Within r²SCAN, Na2Mg(SeO4)2·2H2O [P-1, No. 2] is found to have an average partial charge on sodium by Bader partitioning of 0.91 e, an average partial charge on magnesium by Bader partitioning of 1.78 e, an average partial charge on hydrogen by Bader partitioning of 0.64 e, an average partial charge on selenium by Bader partitioning of 2.98 e and an average partial charge on oxygen by Bader partitioning of -1.21 e.
Within r²SCAN+rVV10, Hg2SnBr8 [C2/m] is found to have an average partial charge on mercury by Bader partitioning of 0.71 e, an average partial charge on tin by Bader partitioning of 1.76 e and an average partial charge on bromine by Bader partitioning of -0.40 e.
Within r²SCAN, TaNb2As [I-4] is found to have an average partial charge on tantalum by Bader partitioning of 0.38 e, an average partial charge on niobium by Bader partitioning of 0.58 e and an average partial charge on arsenic by Bader partitioning of -1.54 e.
Within r²SCAN, Mg5Cu4Ag [P4/mmm, No. 123] is found to have an average partial charge on magnesium by Bader partitioning of 1.55 e, an average partial charge on copper by Bader partitioning of -1.58 e and an average partial charge on silver by Bader partitioning of -1.43 e.
SrAu2GeSe4 [I222] was studied in r²SCAN+rVV10, where its average partial charge on strontium by Bader partitioning equals 1.58 e, its average partial charge on gold by Bader partitioning equals -0.04 e, its average partial charge on germanium by Bader partitioning equals 0.99 e and its average partial charge on selenium by Bader partitioning equals -0.62 e.
Within r²SCAN, LaPd4CuSb2 [R-3m, No. 166] is found to have an average partial charge on lanthanum by Bader partitioning of 1.61 e, an average partial charge on palladium by Bader partitioning of -0.55 e, an average partial charge on copper by Bader partitioning of 0.27 e and an average partial charge on antimony by Bader partitioning of 0.16 e.
LaMg2Pd2Sn2 [R-3m, No. 166] was studied in r²SCAN, where its average partial charge on lanthanum by Bader partitioning equals 1.50 e, its average partial charge on magnesium by Bader partitioning equals 1.55 e, its average partial charge on palladium by Bader partitioning equals -1.36 e and its average partial charge on tin by Bader partitioning equals -0.93 e.
Cu2HgSiTe3S [Cm, No. 8] was studied in r²SCAN+rVV10, where its average partial charge on copper by Bader partitioning equals 0.31 e, its average partial charge on mercury by Bader partitioning equals 0.23 e, its average partial charge on silicon by Bader partitioning equals 1.27 e, its average partial charge on tellurium by Bader partitioning equals -0.35 e and its average partial charge on sulfur by Bader partitioning equals -1.09 e.
Mg16TaAl12 [R3m, No. 160] was studied in r²SCAN, where its average partial charge on magnesium by Bader partitioning equals 1.38 e, its average partial charge on tantalum by Bader partitioning equals -0.57 e and its average partial charge on aluminum by Bader partitioning equals -1.79 e.
Within r²SCAN+U, Co5RhO8 [R-3m, No. 166] is found to have an average partial charge on cobalt by Bader partitioning of 1.46 e, an average partial charge on rhodium by Bader partitioning of 1.36 e and an average partial charge on oxygen by Bader partitioning of -1.08 e.
Within r²SCAN, PrPd2Ge [Pnma, No. 62] is found to have an average partial charge on praseodymium by Bader partitioning of 1.59 e, an average partial charge on palladium by Bader partitioning of -0.70 e and an average partial charge on germanium by Bader partitioning of -0.19 e.
SrZr(PO4)2 [C2/m] was studied in r²SCAN, where its average partial charge on strontium by Bader partitioning equals 1.73 e, its average partial charge on zirconium by Bader partitioning equals 2.80 e, its average partial charge on phosphorus by Bader partitioning equals 3.89 e and its average partial charge on oxygen by Bader partitioning equals -1.54 e.
Within r²SCAN, Y6MgAg5 [Immm, No. 71] is found to have an average partial charge on yttrium by Bader partitioning of 1.50 e, an average partial charge on magnesium by Bader partitioning of 0.07 e and an average partial charge on silver by Bader partitioning of -1.82 e.
CuAu2F8 [P2_1/c, No. 14] was studied in r²SCAN+U, where its average partial charge on copper by Bader partitioning equals 1.49 e, its average partial charge on gold by Bader partitioning equals 1.58 e and its average partial charge on fluorine by Bader partitioning equals -0.58 e.
Within r²SCAN, C15 NbCo2 [Fd-3m] is found to have an average partial charge on niobium by Bader partitioning of 0.90 e and an average partial charge on cobalt by Bader partitioning of -0.45 e.
Within r²SCAN, MgZr5Zn3 [P63/mcm] is found to have an average partial charge on magnesium by Bader partitioning of 1.38 e, an average partial charge on zirconium by Bader partitioning of 0.80 e and an average partial charge on zinc by Bader partitioning of -1.79 e.
LiPdPtGa [I-4m2, No. 119] was studied in r²SCAN, where its average partial charge on lithium by Bader partitioning equals 0.85 e, its average partial charge on palladium by Bader partitioning equals -0.48 e, its average partial charge on platinum by Bader partitioning equals -1.04 e and its average partial charge on gallium by Bader partitioning equals 0.67 e.
Rb3CrNp3Se8 [R-3m, No. 166] was studied in r²SCAN+rVV10, where its average partial charge on rubidium by Bader partitioning equals 0.80 e, its average partial charge on chromium by Bader partitioning equals 1.29 e, its average partial charge on neptunium by Bader partitioning equals 1.84 e and its average partial charge on selenium by Bader partitioning equals -1.15 e.
ScAgGa [Imm2, No. 44] was studied in r²SCAN, where its average partial charge on scandium by Bader partitioning equals 1.56 e, its average partial charge on silver by Bader partitioning equals -0.98 e and its average partial charge on gallium by Bader partitioning equals -0.57 e.
TiTa [P2_1/m, No. 11] was studied in r²SCAN, where its average partial charge on titanium by Bader partitioning equals 0.67 e and its average partial charge on tantalum by Bader partitioning equals -0.67 e.
BaMgPtAg [R3m, No. 160] was studied in r²SCAN, where its average partial charge on barium by Bader partitioning equals 1.25 e, its average partial charge on magnesium by Bader partitioning equals 1.47 e, its average partial charge on platinum by Bader partitioning equals -1.89 e and its average partial charge on silver by Bader partitioning equals -0.84 e.
NaGd(SO4)2·H2O [P3221] was studied in r²SCAN, where its average partial charge on sodium by Bader partitioning equals 0.91 e, its average partial charge on gadolinium by Bader partitioning equals 2.33 e, its average partial charge on hydrogen by Bader partitioning equals 0.63 e, its average partial charge on sulfur by Bader partitioning equals 4.09 e and its average partial charge on oxygen by Bader partitioning equals -1.41 e.
Within r²SCAN+U, Ca2AgPuO6 [C2/m] is found to have an average partial charge on silver by Bader partitioning of 0.77 e, an average partial charge on calcium by Bader partitioning of 1.62 e, an average partial charge on plutonium by Bader partitioning of 2.69 e and an average partial charge on oxygen by Bader partitioning of -1.12 e.
Ba3ZrRuO7 [I4mm] was studied in r²SCAN, where its average partial charge on barium by Bader partitioning equals 1.56 e, its average partial charge on zirconium by Bader partitioning equals 2.62 e, its average partial charge on ruthenium by Bader partitioning equals 1.79 e and its average partial charge on oxygen by Bader partitioning equals -1.30 e.